Simulation summary

- Zr2TiPd2Ni2As4 (space group P1), neutral Ni interstitial, 33-atom cell, from the pure elements: GGA-PBEsol defect formation energy 0.03 eV
- Bi3AsTe3 (space group P21/m, #11), (010) slab, film thickness 4.3 Å: DFT-LDA electron affinity 4.57 eV
- ilmenite nickel(II) titanate (space group R-3, #148): CAM-B3LYP (remark: not the ground state) theoretical widest gap near the Fermi level 7.020 eV, theoretical gap between filled and empty levels 7.020 eV, largest spin moment on one atom 1.735 μB; vs experiment: ordered moment = 2.25 μB (ilmenite, for Ni)
- Co6TaSi6 (space group P6/mmm, #191), (10-11) slab, film thickness 3.6 Å: r2SCAN+rVV10 work function 4.94 eV
- KAuH3 (space group I4/mmm), Ca substituting for K, 1 in 8: mBEEF (remark: doubtful) net spin moment of the cell 0.385 μB, largest spin moment on one atom 0.019 μB
- Zn2Pd9Hf (space group P4/mmm, #123), copper substitutional on palladium (CuPd) (site 3 of 4), sublattice concentration 1/18: r2SCAN+rVV10 density of states within about 0.4 eV of the Fermi level 0.677 states/eV per atom
- Zn3CdCsAs3 (space group Pmm2, #25), neutral zinc interstitial (Zn_i), 32-atom supercell, referenced to the pure elements: PBEsol+D3 (remark: doubtful: it includes the strain energy of another functional's geometry) defect formation energy 1.41 eV
- Zn4Mg6Sr (space group P-6m2, #187): BEEF-vdW theoretical band gap 0.00 eV
- thulium, (001) thin film, approx. thickness 8 Å, Zr instead of the outermost Tm: PBEsol+U (remark: doubtful) net moment 0.84 μB/atom
- Sn2Ni2ScLa (space group P-3m1, #164): PBEsol+DMFT largest lasting moment of a d shell in the paramagnet 0.046 μB, largest instantaneous moment of a d shell 0.988 μB
- CrIrGa2 (space group Fm-3m): PET-OMat-S (machine-learned potential) longitudinal speed of sound in a polycrystal 4.282 km/s, transverse speed of sound in a polycrystal 2.009 km/s, elastic Debye temperature 277.5 K
- Zr2N2O (space group I4/mmm, #139), (100) slab, film thickness 12.0 Å: GGA-PBEsol surface energy 1.11 J/m2
- CuBaO6I (space group P312, #149), sulfur substitutional on oxygen (SO), dopant: S, 4.17%: r2SCAN+D3(BJ) theoretical widest gap near the Fermi level 0.897 eV, theoretical gap between filled and empty levels 0.762 eV
- fergusonite lanthanum niobate, (110) slab, film thickness 14.6 Å: GGA-PBEsol ionization energy 4.95 eV
- L12 Rh3Ti, lutetium substitutional on titanium (LuTi), dopant: Lu, 12.5%: r2SCAN+SOC density of states within about 0.4 eV of the Fermi level 0.862 states/eV per atom
- Sn2AuSb (space group R-3m, #166): GGA-PBEsol density of states within about 0.2 eV of the Fermi level 0.435 states/eV per atom, mean Fermi velocity 9.722 10⁵ m/s, shear modulus (Hill average) 22.17 GPa, Young's modulus (Hill average) 60.21 GPa, elastic constant C11 100.0 GPa, elastic constant C12 49.30 GPa
- Al12RhRu (space group Amm2, #38), neutral rhodium on the ruthenium site (RhRu), 56-atom supercell, referenced to the pure elements: r2SCAN+SOC (remark: doubtful: it includes the strain energy of another functional's geometry) defect formation energy 0.01 eV
- ZnIr3Ru2 (space group P4/mmm, #123), (110) slab, film thickness 3.8 Å: r2SCAN+SOC density of states within about 0.2 eV of the Fermi level 1.521 states/eV per atom
- SnKFI2 (space group P21/m, #11), atomically thin sheet, 2 monolayers: rVV10 ionization energy 5.67 eV
- Co2Al3Si (space group Fd-3m): DFT-LDA density of states within about 0.4 eV of the Fermi level 0.343 states/eV per atom
- Ta7NbN4 (space group P3m1), neutral Ta vacancy (site 6 of 7), 48-atom cell, from the pure elements: GGA-PBEsol defect formation energy 2.75 eV
- Y4N2BrCl5 (space group Cm, #8): GGA-PBEsol mean electron mass 1.40 m_e
- Au4BaAs2 (space group C2/m, #12), (100) slab, film thickness 12.0 Å: r2SCAN meta-GGA work function 3.93 eV
- CoCu2Al4 (space group C2/m), (001) surface, 8.0 Å film: GGA-PBEsol work function 4.02 eV